First-principles data

Compound, Symmetry, Functional, Enthalpy of formation [eV atom⁻¹]
AcGaO₃, Pm3̄m, r²SCAN, -3.0